Simulation summary

## trigonal ScInGeBr₆ in P312, no. 149
r²SCAN+rVV10 results
volume per atom: 32.6 A^3/atom

## rhombohedral Pm₆IO₁₂ in R3̄, no. 148
r2SCAN results
volume per atom: 15.2 A^3/atom